Simulation summary

According to ωB97M-V/SMD//B3LYP-D4, the second transition state in the aqueous cleavage of the Si-N bond of Si(NH2)2(OH)-NHSiH3 (a cluster model of silicon nitride) by HCl (3 further explicit waters, etchant at 1 mol/L, its parts already together, associative path; at this point: 3 H transfers) has a Wiberg bond index (WBI) for the Si-N bond to the departing group of 0.59, a charge of the central Si in Knizia's intrinsic atomic orbital scheme of 1.77 e and an IAO charge on the leaving N of -1.13 e.

According to ωB97M-V/SMD//B3LYP-D4, the fourth intermediate in the aqueous cleavage of the Si-N bond of SiF3-N(SiH3)2 (a cluster model of silicon nitride) by water (helped by HF) (3 further explicit waters, etchant at 1 mol/L, associative path; at this point: adduct) has a Wiberg bond index (WBI) for the Si-N bond to the departing group of 0.39, a charge of the central Si in Knizia's intrinsic atomic orbital scheme of 1.96 e, an IAO charge on the leaving N of -1.09 e and a Si-O Wiberg bond order (new bond) of 0.53.

At the ωB97M-V/SMD//B3LYP-D4 level, the third saddle point on the path by which H3PO4 cleaves the Si–N bond of the silicon nitride model compound Si(NH2)2F-NHSiH3 in water (1 further explicit water, etchant at 1 mol/L, associative path; at this point: Si-O forms) shows a Wiberg bond index (WBI) for the Si-N bond to the departing group of 0.81, a charge of the central Si in Knizia's intrinsic atomic orbital scheme of 1.86 e, an IAO charge on the leaving N of -1.19 e and a Wiberg bond order of the Si–O bond being formed of 0.04.

At the ωB97M-V/SMD//B3LYP-D4 level, the sixth intermediate in the aqueous cleavage of the Si-N bond of Si(NH2)3-NHSi(OH)3 (a cluster model of silicon nitride) by HF with H3O⁺ (3 further explicit waters, etchant at 1 mol/L, its parts already together, associative path; at this point: adduct) shows a Wiberg bond index (WBI) for the Si-N bond to the departing group of 0.50, a charge of the central Si in Knizia's intrinsic atomic orbital scheme of 1.79 e and an IAO charge on the leaving N of -0.96 e.

At the ωB97M-V/SMD//B3LYP-D4 level, the intermediate in the aqueous cleavage of the Si-N bond of Si(OSi(OH)3)(OH)2-NHSiH3 (a cluster model of nitride with silica on it) by water (helped by H3PO4) (3 further explicit waters, etchant at 1 mol/L, associative path; at this point: adduct) shows a Wiberg bond index (WBI) for the Si-N bond to the departing group of 0.43, a charge of the central Si in Knizia's intrinsic atomic orbital scheme of 1.87 e and an IAO charge on the leaving N of -0.93 e.

At the ωB97M-V/SMD//B3LYP-D4 level, the second transition state for Si–N bond cleavage in the SiCN cluster model Si(NH2)3-NHCH3 by HF and H3O⁺ in aqueous solution (3 further explicit waters, etchant at 1 mol/L, its parts already together, associative path; at this point: 3 H transfers) shows a Wiberg bond index (WBI) for the Si-N bond to the departing group of 0.49, a charge of the central Si in Knizia's intrinsic atomic orbital scheme of 1.73 e and an IAO charge on the leaving N of -0.64 e.

At the ωB97M-V/SMD//B3LYP-D4 level, the third transition state in the aqueous cleavage of the Si-N bond of Si(NH2)F2-N(SiH3)2 (a cluster model of silicon nitride) by water (helped by H3PO4) (3 further explicit waters, etchant at 1 mol/L, associative path; at this point: Si-O forms) shows a Wiberg bond index (WBI) for the Si-N bond to the departing group of 0.74, a charge of the central Si in Knizia's intrinsic atomic orbital scheme of 1.89 e, an IAO charge on the leaving N of -1.31 e and a Wiberg bond order of the Si–O bond being formed of 0.08.

According to ωB97M-V/SMD//B3LYP-D4, the third intermediate in the aqueous cleavage of the Si-N bond of Si(NH2)3-N(SiH3)2 (a cluster model of silicon nitride) by HF with HCl (3 further explicit waters, etchant at 1 mol/L, its parts already together, associative path; at this point: adduct) has a Wiberg bond index (WBI) for the Si-N bond to the departing group of 0.73, a charge of the central Si in Knizia's intrinsic atomic orbital scheme of 1.76 e, an IAO charge on the leaving N of -1.34 e and a Si-O Wiberg bond order (new bond) of 0.82.

According to ωB97M-V/SMD//B3LYP-D4, the fourth intermediate in the aqueous cleavage of the Si-N bond of SiF3-NHSiH3 (a cluster model of silicon nitride) by F⁻ with NH4⁺ (3 further explicit waters, etchant at 1 mol/L, its parts already together, associative path; at this point: adduct) has a Wiberg bond index (WBI) for the Si-N bond to the departing group of 0.40, a charge of the central Si in Knizia's intrinsic atomic orbital scheme of 1.96 e, an IAO charge on the leaving N of -0.94 e and a Si-O Wiberg bond order (new bond) of 0.57.

According to ωB97M-V/SMD//B3LYP-D4, the third intermediate in the aqueous cleavage of the Si-N bond of Si(NH2)2(OH)-NHSiH3 (a cluster model of silicon nitride) by H2O2 (keeping its O-O bond) (3 further explicit waters, etchant at 1 mol/L, associative path; at this point: adduct) has a Wiberg bond index (WBI) for the Si-N bond to the departing group of 0.42, a charge of the central Si in Knizia's intrinsic atomic orbital scheme of 1.74 e and an IAO charge on the leaving N of -0.94 e.

According to ωB97M-V/SMD//B3LYP-D4, the third intermediate in the aqueous cleavage of the Si-N bond of Si(OSiH3)3-NHSiH3 (a cluster model of silicon oxynitride) by water (3 further explicit waters, in pure water, associative path; at this point: adduct) has a Wiberg bond index (WBI) for the Si-N bond to the departing group of 0.38, a charge of the central Si in Knizia's intrinsic atomic orbital scheme of 1.84 e and an IAO charge on the leaving N of -0.92 e.

According to ωB97M-V/SMD//B3LYP-D4, the fifth transition state in the aqueous cleavage of the Si-N bond of SiF3-N(SiH3)2 (a cluster model of silicon nitride) by F⁻ with NH4⁺ (3 further explicit waters, etchant at 1 mol/L, its parts already together, associative path; at this point: Si-N breaks) has a Wiberg bond index (WBI) for the Si-N bond to the departing group of 0.12, a charge of the central Si in Knizia's intrinsic atomic orbital scheme of 2.00 e and an IAO charge on the leaving N of -1.15 e.

According to ωB97M-V/SMD//B3LYP-D4, the seventh intermediate in the aqueous cleavage of the Si-N bond of Si(NHSiH3)2F-NHSiH3 (a cluster model of silicon nitride) by water (helped by H3PO4) (3 further explicit waters, etchant at 1 mol/L, associative path; at this point: adduct) has a Wiberg bond index (WBI) for the Si-N bond to the departing group of 0.42, a charge of the central Si in Knizia's intrinsic atomic orbital scheme of 1.79 e, an IAO charge on the leaving N of -0.94 e and a Si-O Wiberg bond order (new bond) of 0.67.

At the ωB97M-V/SMD//B3LYP-D4 level, the first transition state in the aqueous cleavage of the Si-N bond of Si(NHSiH3)2F-NHSiH3 (a cluster model of silicon nitride) by H2SO4 (3 further explicit waters, etchant at 1 mol/L, its parts already together, associative path; at this point: Si-O forms and 2 H transfers) shows a Wiberg bond index (WBI) for the Si-N bond to the departing group of 0.56, a charge of the central Si in Knizia's intrinsic atomic orbital scheme of 1.82 e, an IAO charge on the leaving N of -0.96 e and a Wiberg bond order of the Si–O bond being formed of 0.19.

At the ωB97M-V/SMD//B3LYP-D4 level, the eighth intermediate in the aqueous cleavage of the Si-N bond of Si(NH2)2F-NHSiH3 (a cluster model of silicon nitride) by water (helped by H2SO4) (3 further explicit waters, etchant at 1 mol/L, its parts already together, associative path; at this point: adduct) shows a Wiberg bond index (WBI) for the Si-N bond to the departing group of 0.46, a charge of the central Si in Knizia's intrinsic atomic orbital scheme of 1.81 e and an IAO charge on the leaving N of -0.93 e.

According to ωB97M-V/SMD//B3LYP-D4, the seventh intermediate in the aqueous cleavage of the Si-N bond of Si(NH2)3-NHSi(OH)3 (a cluster model of silicon nitride) by HF with H3O⁺ (3 further explicit waters, etchant at 1 mol/L, its parts already together, associative path; at this point: adduct) has a Wiberg bond index (WBI) for the Si-N bond to the departing group of 0.44, a charge of the central Si in Knizia's intrinsic atomic orbital scheme of 1.78 e and an IAO charge on the leaving N of -0.95 e.

According to ωB97M-V/SMD//B3LYP-D4, the first intermediate in the aqueous cleavage of the Si-N bond of Si(NHSiH3)2(OH)-NHSiH3 (a cluster model of silicon nitride) by NH2OH (by its O) (3 further explicit waters, etchant at 1 mol/L, associative path; at this point: adduct) has a Wiberg bond index (WBI) for the Si-N bond to the departing group of 0.70, a charge of the central Si in Knizia's intrinsic atomic orbital scheme of 1.74 e and an IAO charge on the leaving N of -1.18 e.

At the ωB97M-V/SMD//B3LYP-D4 level, the 2nd Si-N hydrolysis intermediate (Si nitride model cluster: Si(NH2)2(OH)-NHSiH3, assisting species: HF, solvent: water) (3 further explicit waters, etchant at 1 mol/L, associative path; at this point: adduct) shows a Wiberg bond index (WBI) for the Si-N bond to the departing group of 0.75, a charge of the central Si in Knizia's intrinsic atomic orbital scheme of 1.77 e and an IAO charge on the leaving N of -1.19 e.

According to ωB97M-V/SMD//B3LYP-D4, the second intermediate for Si-N bond breaking in Si3N4 wet etching by aqueous HCl (cluster model SiF3-N(SiH3)2) (3 further explicit waters, etchant at 1 mol/L, its parts already together, associative path; at this point: adduct) has a Wiberg bond index (WBI) for the Si-N bond to the departing group of 0.74, a charge of the central Si in Knizia's intrinsic atomic orbital scheme of 1.96 e, an IAO charge on the leaving N of -1.34 e and a Si-O Wiberg bond order (new bond) of 0.64.

At the ωB97M-V/SMD//B3LYP-D4 level, the first transition state in the aqueous cleavage of the Si-N bond of Si(NH2)2F-NHSiH3 (a cluster model of silicon nitride) by HF with H3PO4 (3 further explicit waters, etchant at 1 mol/L, its parts already together, associative path; at this point: Si-F forms) shows a Wiberg bond index (WBI) for the Si-N bond to the departing group of 0.87, a charge of the central Si in Knizia's intrinsic atomic orbital scheme of 1.91 e, an IAO charge on the leaving N of -1.21 e and a Wiberg bond order of the Si–F bond being formed of 0.03.

At the ωB97M-V/SMD//B3LYP-D4 level, the first intermediate in the aqueous cleavage of the Si-N bond of SiF3-NHSi(OH)3 (a cluster model of silicon nitride) by HF with H3O⁺ (3 further explicit waters, etchant at 1 mol/L, its parts already together, associative path; at this point: adduct) shows a Wiberg bond index (WBI) for the Si-N bond to the departing group of 0.76, a charge of the central Si in Knizia's intrinsic atomic orbital scheme of 2.01 e and an IAO charge on the leaving N of -1.22 e.

According to ωB97M-V/SMD//B3LYP-D4, the second intermediate in the aqueous cleavage of the Si-N bond of SiH-NH at a corner of the cage Si4(NH)6, whose other corners bear H (a cluster model of silicon nitride) by F⁻ (3 further explicit waters, etchant at 1 mol/L, associative path; at this point: adduct) has a Wiberg bond index (WBI) for the Si-N bond to the departing group of 0.35, a charge of the central Si in Knizia's intrinsic atomic orbital scheme of 1.53 e, an IAO charge on the leaving N of -0.98 e and a Si-F Wiberg bond order (new bond) of 0.49.

At the ωB97M-V/SMD//B3LYP-D4 level, TS3 for HF-assisted Si–N hydrolysis of Si(NH2)3-N(SiH3)2 (Si3N4 cluster model) in water (3 further explicit waters, etchant at 1 mol/L, associative path; at this point: 2 H transfers) shows a Wiberg bond index (WBI) for the Si-N bond to the departing group of 0.69, a charge of the central Si in Knizia's intrinsic atomic orbital scheme of 1.72 e and an IAO charge on the leaving N of -1.33 e.